First-principles data

* strontium magnesium bismuth antimonide (SrMg2BiSb) [P3m1, no. 156]: r2SCAN + spin-orbit coupling (remark: The undoped crystal's own electrons and holes change the coefficient by 10 μV/K or more up to 10¹⁸ per cm³ at 900 K, and the second set's often at heavier doping and lower temperature too. Those values hang on the gap, and on giving electrons and holes the same relaxation time. r2SCAN usually makes a gap too narrow. HSE06 gives these bands a gap of 0.86 eV) equilibrium electron-hole pair density of the undoped crystal at 600 K 2.3e+16 cm⁻³, equilibrium electron-hole pair density of the undoped crystal at 900 K 5.9e+17 cm⁻³
* mercury zinc selenide (HgZnSe2) [Pna21, no. 33]: r2SCAN + spin-orbit coupling (remark: The undoped crystal's own electrons and holes change the coefficient by 10 μV/K or more up to 10¹⁸ per cm³ at 600 K and up to 10¹⁹ at 900 K, and the second set's often at heavier doping and lower temperature too. Those values, of which some even have their sign reversed, hang on the gap, and on giving electrons and holes the same relaxation time. r2SCAN usually makes a gap too narrow. HSE06 gives these bands a gap of 0.96 eV) equilibrium electron-hole pair density of the undoped crystal at 300 K 3.4e+14 cm⁻³, equilibrium electron-hole pair density of the undoped crystal at 600 K 1e+17 cm⁻³, equilibrium electron-hole pair density of the undoped crystal at 900 K 9.1e+17 cm⁻³
* Ca4BiSbS [I4mm, no. 107]: r2SCAN + spin-orbit coupling (remark: The undoped crystal's own electrons and holes change the coefficient by 10 μV/K or more up to 10¹⁸ per cm³ at 900 K, and the second set's often at heavier doping and lower temperature too. Those values hang on the gap, and on giving electrons and holes the same relaxation time. r2SCAN usually makes a gap too narrow. HSE06 gives these bands a gap of 1.03 eV) equilibrium electron-hole pair density of the undoped crystal at 600 K 8.1e+15 cm⁻³, equilibrium electron-hole pair density of the undoped crystal at 900 K 2.9e+17 cm⁻³
* HgCd2Te2Se [Cmc21, no. 36]: r2SCAN + spin-orbit coupling (remark: The undoped crystal's own electrons and holes change the coefficient by 10 μV/K or more up to 10¹⁸ per cm³ at 600 K and up to 10¹⁹ at 900 K, and the second set's often at heavier doping and lower temperature too. Those values, of which some even have their sign reversed, hang on the gap, and on giving electrons and holes the same relaxation time. r2SCAN usually makes a gap too narrow. HSE06 gives these bands a gap of 0.78 eV) equilibrium electron-hole pair density of the undoped crystal at 300 K 5e+14 cm⁻³, equilibrium electron-hole pair density of the undoped crystal at 600 K 1.2e+17 cm⁻³, equilibrium electron-hole pair density of the undoped crystal at 900 K 9.6e+17 cm⁻³
* Ba2Ca2BiSbO [I4mm, no. 107]: HSE06 + spin-orbit coupling equilibrium electron-hole pair density of the undoped crystal at 300 K 2e+15 cm⁻³, equilibrium electron-hole pair density of the undoped crystal at 600 K 2.9e+17 cm⁻³, equilibrium electron-hole pair density of the undoped crystal at 900 K 2.1e+18 cm⁻³
* AgHg2GaS4 [I-42m]: r2SCAN + spin-orbit coupling (remark: The undoped crystal's own electrons and holes change the coefficient by 10 μV/K or more up to 10¹⁸ per cm³ at 600 K and up to 10¹⁹ at 900 K, and the second set's often at heavier doping and lower temperature too. Those values, of which some even have their sign reversed, hang on the gap, and on giving electrons and holes the same relaxation time. r2SCAN usually makes a gap too narrow. HSE06 gives these bands a gap of 1.20 eV) equilibrium electron-hole pair density of the undoped crystal at 300 K 3.4e+14 cm⁻³, equilibrium electron-hole pair density of the undoped crystal at 600 K 1.8e+17 cm⁻³, equilibrium electron-hole pair density of the undoped crystal at 900 K 1.9e+18 cm⁻³
* hafnium sulfide (HfS2) [P21/m, no. 11]: r2SCAN + spin-orbit coupling equilibrium electron-hole pair density of the undoped crystal at 900 K 1.4e+16 cm⁻³
* Ba2Zn2Sb2O [P63/mmc, no. 194]: r2SCAN + spin-orbit coupling (remark: The undoped crystal's own electrons and holes change the coefficient by 10 μV/K or more up to 10¹⁹ per cm³ at 900 K, and the second set's often at heavier doping and lower temperature too. Those values hang on the gap, and on giving electrons and holes the same relaxation time. r2SCAN usually makes a gap too narrow. HSE06 gives these bands a gap of 0.85 eV) equilibrium electron-hole pair density of the undoped crystal at 600 K 5e+16 cm⁻³, equilibrium electron-hole pair density of the undoped crystal at 900 K 8.7e+17 cm⁻³
* potassium silver sulfide (K2Ag4S3) [C2/m, no. 12]: HSE06 + spin-orbit coupling equilibrium electron-hole pair density of the undoped crystal at 600 K 7e+15 cm⁻³, equilibrium electron-hole pair density of the undoped crystal at 900 K 2.4e+17 cm⁻³
* silver tin phosphide (Ag3SnP7) [P21/m, no. 11]: HSE06 + spin-orbit coupling equilibrium electron-hole pair density of the undoped crystal at 600 K 2.1e+15 cm⁻³, equilibrium electron-hole pair density of the undoped crystal at 900 K 1.5e+17 cm⁻³
* zirconium telluride (ZrTe5) [Cm, no. 8]: HSE06 + spin-orbit coupling equilibrium electron-hole pair density of the undoped crystal at 300 K 1.6e+16 cm⁻³, equilibrium electron-hole pair density of the undoped crystal at 600 K 1.4e+18 cm⁻³, equilibrium electron-hole pair density of the undoped crystal at 900 K 9.5e+18 cm⁻³
* Ag3VSe2S2 [Cmm2, no. 35]: HSE06 + spin-orbit coupling equilibrium electron-hole pair density of the undoped crystal at 900 K 3.3e+16 cm⁻³
* cubic antiperovskite Ca3SnO: r2SCAN + spin-orbit coupling (remark: The undoped crystal's own electrons and holes change the coefficient by 10 μV/K or more up to 10¹⁸ per cm³ at 300 K, up to 10¹⁹ at 600 K and up to 10¹⁹ at 900 K, and the second set's often at heavier doping and lower temperature too. Those values hang on the gap, and on giving electrons and holes the same relaxation time. r2SCAN usually makes a gap too narrow. HSE06 gives these bands a gap of 0.23 eV) equilibrium electron-hole pair density of the undoped crystal at 300 K 8.3e+17 cm⁻³, equilibrium electron-hole pair density of the undoped crystal at 600 K 4.7e+18 cm⁻³, equilibrium electron-hole pair density of the undoped crystal at 900 K 1.3e+19 cm⁻³
* yttrium gold antimonide (Y3Au3Sb4) [I-43d, no. 220]: HSE06 + spin-orbit coupling equilibrium electron-hole pair density of the undoped crystal at 600 K 2.5e+16 cm⁻³, equilibrium electron-hole pair density of the undoped crystal at 900 K 8.5e+17 cm⁻³
* YZnGe [P63/mmc]: HSE06 + spin-orbit coupling equilibrium electron-hole pair density of the undoped crystal at 300 K 1.1e+21 cm⁻³, equilibrium electron-hole pair density of the undoped crystal at 600 K 1.2e+21 cm⁻³, equilibrium electron-hole pair density of the undoped crystal at 900 K 1.2e+21 cm⁻³
* CuPSe4 [C2/c, no. 15]: r2SCAN + spin-orbit coupling (remark: The undoped crystal's own electrons and holes change the coefficient by 10 μV/K or more up to 10¹⁸ per cm³ at 600 K and up to 10²⁰ at 900 K, and the second set's often at heavier doping and lower temperature too. Those values, of which some even have their sign reversed, hang on the gap, and on giving electrons and holes the same relaxation time. r2SCAN usually makes a gap too narrow. HSE06 gives these bands a gap of 1.24 eV) equilibrium electron-hole pair density of the undoped crystal at 600 K 4.3e+17 cm⁻³, equilibrium electron-hole pair density of the undoped crystal at 900 K 8.9e+18 cm⁻³
* pyrite-type PtBi2: HSE06 + spin-orbit coupling equilibrium electron-hole pair density of the undoped crystal at 300 K 3.6e+20 cm⁻³, equilibrium electron-hole pair density of the undoped crystal at 600 K 4.2e+20 cm⁻³, equilibrium electron-hole pair density of the undoped crystal at 900 K 5.3e+20 cm⁻³
* Ag2HgSnSe3S [Cm]: r2SCAN + spin-orbit coupling (remark: The undoped crystal's own electrons and holes change the coefficient by 10 μV/K or more up to 10¹⁸ per cm³ at 300 K, up to 10¹⁹ at 600 K and up to 10²⁰ at 900 K, and the second set's often at heavier doping and lower temperature too. Those values, of which some even have their sign reversed, hang on the gap, and on giving electrons and holes the same relaxation time. r2SCAN usually makes a gap too narrow. HSE06 gives these bands a gap of 0.57 eV) equilibrium electron-hole pair density of the undoped crystal at 300 K 3e+17 cm⁻³, equilibrium electron-hole pair density of the undoped crystal at 600 K 3.3e+18 cm⁻³, equilibrium electron-hole pair density of the undoped crystal at 900 K 1.1e+19 cm⁻³
* Pt2SeS [P-4m2]: HSE06 + spin-orbit coupling equilibrium electron-hole pair density of the undoped crystal at 900 K 3.8e+16 cm⁻³
* Pt3Sb [I4/mmm]: r2SCAN + spin-orbit coupling (remark: The undoped crystal's own electrons and holes change the coefficient by 10 μV/K or more up to 10²¹ per cm³ at 300 K, up to 10²¹ at 600 K and up to 10²¹ at 900 K, and the second set's often at heavier doping and lower temperature too. Those values, of which some even have their sign reversed, hang on the overlap, and on giving electrons and holes the same relaxation time. HSE06 gives these bands no gap) equilibrium electron-hole pair density of the undoped crystal at 300 K 9.5e+20 cm⁻³, equilibrium electron-hole pair density of the undoped crystal at 600 K 9.9e+20 cm⁻³, equilibrium electron-hole pair density of the undoped crystal at 900 K 1.1e+21 cm⁻³
* WAl5 intermetallic [P6322, no. 182]: r2SCAN + spin-orbit coupling (remark: The undoped crystal's own electrons and holes change the coefficient by 10 μV/K or more up to 10²¹ per cm³ at 300 K, up to 10²¹ at 600 K and up to 10²¹ at 900 K, and the second set's often at heavier doping and lower temperature too. Those values, of which some even have their sign reversed, hang on the overlap, and on giving electrons and holes the same relaxation time. HSE06 gives these bands no gap) equilibrium electron-hole pair density of the undoped crystal at 300 K 2.9e+21 cm⁻³, equilibrium electron-hole pair density of the undoped crystal at 600 K 3e+21 cm⁻³, equilibrium electron-hole pair density of the undoped crystal at 900 K 3e+21 cm⁻³
* CdIn2SiAs4 [I-42m, no. 121]: HSE06 + spin-orbit coupling equilibrium electron-hole pair density of the undoped crystal at 600 K 8.3e+14 cm⁻³, equilibrium electron-hole pair density of the undoped crystal at 900 K 3.9e+16 cm⁻³
* Cd2OS [I-42d, no. 122]: r2SCAN + spin-orbit coupling (remark: The undoped crystal's own electrons and holes change the coefficient by 10 μV/K or more up to 10¹⁸ per cm³ at 600 K and up to 10¹⁹ at 900 K, and the second set's often at heavier doping and lower temperature too. Those values, of which some even have their sign reversed, hang on the gap, and on giving electrons and holes the same relaxation time. r2SCAN usually makes a gap too narrow. HSE06 gives these bands a gap of 1.33 eV) equilibrium electron-hole pair density of the undoped crystal at 600 K 4.3e+16 cm⁻³, equilibrium electron-hole pair density of the undoped crystal at 900 K 7.9e+17 cm⁻³
* hafnium zirconium sulfide (HfZrS6) [Pm, no. 6]: r2SCAN + spin-orbit coupling equilibrium electron-hole pair density of the undoped crystal at 900 K 4e+16 cm⁻³
* strontium tin telluride (Sr2SnTe3) [Immm, no. 71]: HSE06 + spin-orbit coupling equilibrium electron-hole pair density of the undoped crystal at 900 K 1.1e+16 cm⁻³
* gold aluminum telluride (AuAlTe2) [Pccm, no. 49]: r2SCAN + spin-orbit coupling equilibrium electron-hole pair density of the undoped crystal at 600 K 7.2e+14 cm⁻³, equilibrium electron-hole pair density of the undoped crystal at 900 K 4.8e+16 cm⁻³
* Ge2Sb2S5 [P-3m1, no. 164]: r2SCAN + spin-orbit coupling (remark: The undoped crystal's own electrons and holes change the coefficient by 10 μV/K or more up to 10²⁰ per cm³ at 300 K, up to 10²⁰ at 600 K and up to 10²¹ at 900 K, and the second set's often at heavier doping and lower temperature too. Those values, of which some even have their sign reversed, hang on the overlap, and on giving electrons and holes the same relaxation time. r2SCAN can close a real gap. HSE06 gives these bands a gap of 0.07 eV) equilibrium electron-hole pair density of the undoped crystal at 300 K 8.5e+19 cm⁻³, equilibrium electron-hole pair density of the undoped crystal at 600 K 1.6e+20 cm⁻³, equilibrium electron-hole pair density of the undoped crystal at 900 K 2.5e+20 cm⁻³
* palladium silicide (Pd2Si) [P-62m, no. 189]: r2SCAN + spin-orbit coupling (remark: The undoped crystal's own electrons and holes change the coefficient by 10 μV/K or more up to 10²¹ per cm³ at 300 K, up to 10²¹ at 600 K and up to 10²¹ at 900 K, and the second set's often at heavier doping and lower temperature too. Those values hang on the overlap, and on giving electrons and holes the same relaxation time. HSE06 gives these bands no gap) equilibrium electron-hole pair density of the undoped crystal at 300 K 2.4e+21 cm⁻³, equilibrium electron-hole pair density of the undoped crystal at 600 K 2.4e+21 cm⁻³, equilibrium electron-hole pair density of the undoped crystal at 900 K 2.5e+21 cm⁻³
* In3AsS3 [Cm, no. 8]: r2SCAN + spin-orbit coupling (remark: The undoped crystal's own electrons and holes change the coefficient by 10 μV/K or more up to 10¹⁹ per cm³ at 900 K, and the second set's often at heavier doping and lower temperature too. Those values hang on the gap, and on giving electrons and holes the same relaxation time. r2SCAN usually makes a gap too narrow. HSE06 gives these bands a gap of 1.25 eV) equilibrium electron-hole pair density of the undoped crystal at 600 K 1.8e+16 cm⁻³, equilibrium electron-hole pair density of the undoped crystal at 900 K 4.1e+17 cm⁻³
* HgInPSe [R3m, no. 160]: r2SCAN + spin-orbit coupling (remark: The undoped crystal's own electrons and holes change the coefficient by 10 μV/K or more up to 10¹⁸ per cm³ at 300 K, up to 10¹⁹ at 600 K and up to 10¹⁹ at 900 K, and the second set's often at heavier doping and lower temperature too. Those values, of which some even have their sign reversed, hang on the gap, and on giving electrons and holes the same relaxation time. r2SCAN usually makes a gap too narrow. HSE06 gives these bands a gap of 0.55 eV) equilibrium electron-hole pair density of the undoped crystal at 300 K 3e+16 cm⁻³, equilibrium electron-hole pair density of the undoped crystal at 600 K 7e+17 cm⁻³, equilibrium electron-hole pair density of the undoped crystal at 900 K 2.9e+18 cm⁻³
* Re2SbO6 [C2/c, no. 15]: r2SCAN + spin-orbit coupling (remark: The undoped crystal's own electrons and holes change the coefficient by 10 μV/K or more up to 10²¹ per cm³ at 300 K, up to 10²¹ at 600 K and up to 10²¹ at 900 K, and the second set's often at heavier doping and lower temperature too. Those values, of which some even have their sign reversed, hang on the overlap, and on giving electrons and holes the same relaxation time. r2SCAN can close a real gap. HSE06 gives these bands no gap) equilibrium electron-hole pair density of the undoped crystal at 300 K 1.9e+21 cm⁻³, equilibrium electron-hole pair density of the undoped crystal at 600 K 2e+21 cm⁻³, equilibrium electron-hole pair density of the undoped crystal at 900 K 2.1e+21 cm⁻³
* SnTe2S6 [C2/m, no. 12]: HSE06 + spin-orbit coupling equilibrium electron-hole pair density of the undoped crystal at 600 K 2e+15 cm⁻³, equilibrium electron-hole pair density of the undoped crystal at 900 K 1.5e+17 cm⁻³